First-principles data

When BaSrTi2O6 in Fm-3m is calculated with SevenNet-0 (machine-learned potential) (remark: doubtful: the cell and its end members may not have kept one structure), the enthalpy of mixing ΔH_mix from the I4/mcm end members SrTiO3 and BaTiO3 is 8.181 meV per atom.